Task: estimate the r2SCAN+rVV10 result for SrTe2 (space group I4/mcm).
Answer: mean Bader basin volume (Sr) 20.1 Å³ and mean Bader basin volume (Te) 41.6 Å³

Task: estimate the r2SCAN+rVV10 result for TlBaVS4 (space group P21/m).
Answer: mean Bader basin volume (Tl) 30.8 Å³, mean Bader basin volume (Ba) 26.2 Å³, mean Bader basin volume (V) 9.5 Å³ and mean Bader basin volume (S) 30.9 Å³

Q: What does r2SCAN give for Fe2Ni3Rh (space group Cmmm)?
A: The mean Bader basin volume (Fe) is 10.5 Å³, the mean Bader basin volume (Ni) is 11.4 Å³ and the mean Bader basin volume (Rh) is 15.0 Å³.

Q: What does r2SCAN give for LaIr2Zn5 (space group Immm)?
A: The mean Bader basin volume (La) is 21.8 Å³, the mean Bader basin volume (Ir) is 23.2 Å³ and the mean Bader basin volume (Zn) is 15.0 Å³.

Q: What does r2SCAN+rVV10 give for NaGaTe2 (space group I4/mcm)?
A: The mean Bader basin volume (Na) is 10.8 Å³, the mean Bader basin volume (Ga) is 16.6 Å³ and the mean Bader basin volume (Te) is 42.9 Å³.

Q: What does r2SCAN+rVV10 give for C28H28N2Ni2O14 (space group P-1)?
A: The mean Bader basin volume (N) is 13.1 Å³, the mean Bader basin volume (H) is 4.8 Å³, the mean Bader basin volume (Ni) is 8.7 Å³, the mean Bader basin volume (C) is 9.4 Å³ and the mean Bader basin volume (O) is 15.8 Å³.

Q: What does r2SCAN give for CaIr2Al9 (space group P6/mmm)?
A: The mean Bader basin volume (Ca) is 16.9 Å³, the mean Bader basin volume (Ir) is 42.4 Å³ and the mean Bader basin volume (Al) is 13.7 Å³.

Task: estimate the r2SCAN+rVV10 result for Ca3BiTe (space group Cmce).
Answer: mean Bader basin volume (Ca) 16.6 Å³, mean Bader basin volume (Bi) 58.9 Å³ and mean Bader basin volume (Te) 48.6 Å³

Task: estimate the r2SCAN+rVV10 result for C14H12BrClN2O4 (space group P21).
Answer: mean Bader basin volume (C) 9.0 Å³, mean Bader basin volume (H) 6.2 Å³, mean Bader basin volume (O) 15.1 Å³, mean Bader basin volume (N) 14.0 Å³, mean Bader basin volume (Br) 36.3 Å³ and mean Bader basin volume (Cl) 32.0 Å³

Q: What does r2SCAN give for Mo2Pd3 (space group I4/mmm)?
A: The mean Bader basin volume (Mo) is 13.9 Å³ and the mean Bader basin volume (Pd) is 15.6 Å³.

Task: estimate the r2SCAN result for SrNi3 (space group R-3m).
Answer: mean Bader basin volume (Sr) 20.1 Å³ and mean Bader basin volume (Ni) 17.3 Å³

Task: estimate the r2SCAN result for ZrTa5C6 (space group C2/m).
Answer: mean Bader basin volume (Zr) 10.6 Å³, mean Bader basin volume (Ta) 10.9 Å³ and mean Bader basin volume (C) 11.9 Å³

Q: What does r2SCAN+U give for Mg2NiSbO6 (space group P21/m)?
A: The mean Bader basin volume (Mg) is 4.9 Å³, the mean Bader basin volume (Ni) is 7.8 Å³, the mean Bader basin volume (Sb) is 8.7 Å³ and the mean Bader basin volume (O) is 12.4 Å³.

Q: What does r2SCAN give for Mg2Cu5Zn (space group P4/mmm)?
A: The mean Bader basin volume (Mg) is 5.3 Å³, the mean Bader basin volume (Cu) is 16.1 Å³ and the mean Bader basin volume (Zn) is 15.0 Å³.

Task: estimate the r2SCAN result for Pd7In3 (space group C2/m).
Answer: mean Bader basin volume (Pd) 16.8 Å³ and mean Bader basin volume (In) 15.0 Å³

Q: What does r2SCAN give for AmSb5O12 (space group R-3m)?
A: The mean Bader basin volume (Am) is 16.7 Å³, the mean Bader basin volume (Sb) is 14.1 Å³ and the mean Bader basin volume (O) is 13.6 Å³.

Q: What does r2SCAN+rVV10 give for Na3NpSn2Se6 (space group C2/m)?
A: The mean Bader basin volume (Na) is 9.7 Å³, the mean Bader basin volume (Np) is 20.3 Å³, the mean Bader basin volume (Sn) is 21.7 Å³ and the mean Bader basin volume (Se) is 35.9 Å³.

Task: estimate the r2SCAN+U result for CuMgP2O7 (space group P21/c).
Answer: mean Bader basin volume (Cu) 10.2 Å³, mean Bader basin volume (Mg) 4.8 Å³, mean Bader basin volume (P) 2.7 Å³ and mean Bader basin volume (O) 14.0 Å³

Q: What does r2SCAN give for Ir6GaAl5 (space group Cmmm)?
A: The mean Bader basin volume (Ir) is 21.9 Å³, the mean Bader basin volume (Ga) is 9.5 Å³ and the mean Bader basin volume (Al) is 4.2 Å³.

Task: estimate the r2SCAN result for Cu2Au8Zn (space group C2/m).
Answer: mean Bader basin volume (Cu) 11.2 Å³, mean Bader basin volume (Au) 18.1 Å³ and mean Bader basin volume (Zn) 11.4 Å³

Q: What does r2SCAN give for Mg8PdAu2 (space group C2/m)?
A: The mean Bader basin volume (Mg) is 7.6 Å³, the mean Bader basin volume (Pd) is 52.2 Å³ and the mean Bader basin volume (Au) is 49.6 Å³.

Q: What does r2SCAN give for Nb2V3Mo6 (space group C2/m)?
A: The mean Bader basin volume (Nb) is 15.9 Å³, the mean Bader basin volume (V) is 11.7 Å³ and the mean Bader basin volume (Mo) is 17.0 Å³.

Q: What does r2SCAN+U give for Tl2CuF4 (space group I4/mmm)?
A: The mean Bader basin volume (Tl) is 28.4 Å³, the mean Bader basin volume (Cu) is 8.4 Å³ and the mean Bader basin volume (F) is 13.3 Å³.

Task: estimate the r2SCAN+rVV10 result for Na2SrThTe4 (space group P2/m).
Answer: mean Bader basin volume (Na) 10.4 Å³, mean Bader basin volume (Sr) 20.0 Å³, mean Bader basin volume (Th) 24.2 Å³ and mean Bader basin volume (Te) 51.7 Å³

Q: What does r2SCAN give for Zr4InSn (space group P4/mcc)?
A: The mean Bader basin volume (Zr) is 20.6 Å³, the mean Bader basin volume (In) is 27.2 Å³ and the mean Bader basin volume (Sn) is 28.0 Å³.

Q: What does r2SCAN+rVV10 give for Pb3As2Se6 (space group P-3)?
A: The mean Bader basin volume (Pb) is 25.9 Å³, the mean Bader basin volume (As) is 22.7 Å³ and the mean Bader basin volume (Se) is 33.0 Å³.

Task: estimate the r2SCAN result for BaLa4Si3O13 (space group P63).
Answer: mean Bader basin volume (Ba) 21.9 Å³, mean Bader basin volume (La) 18.6 Å³, mean Bader basin volume (Si) 2.8 Å³ and mean Bader basin volume (O) 15.3 Å³

Task: estimate the r2SCAN result for Ag3AuSeS (space group I213).
Answer: mean Bader basin volume (Ag) 18.3 Å³, mean Bader basin volume (Au) 21.4 Å³, mean Bader basin volume (Se) 24.2 Å³ and mean Bader basin volume (S) 21.1 Å³

Q: What does r2SCAN give for Ti6InGa2 (space group P42/mnm)?
A: The mean Bader basin volume (Ti) is 14.3 Å³, the mean Bader basin volume (In) is 23.6 Å³ and the mean Bader basin volume (Ga) is 22.1 Å³.

Q: What does r2SCAN give for Ba3Ti2S7 (space group I4/mmm)?
A: The mean Bader basin volume (Ba) is 26.2 Å³, the mean Bader basin volume (Ti) is 8.8 Å³ and the mean Bader basin volume (S) is 27.9 Å³.

Q: What does r2SCAN give for Zr2FeGe (space group P21/m)?
A: The mean Bader basin volume (Zr) is 15.6 Å³, the mean Bader basin volume (Fe) is 18.9 Å³ and the mean Bader basin volume (Ge) is 22.9 Å³.

Q: What does r2SCAN+U give for NaNi3O6 (space group C2/m)?
A: The mean Bader basin volume (Na) is 9.3 Å³, the mean Bader basin volume (Ni) is 6.9 Å³ and the mean Bader basin volume (O) is 13.4 Å³.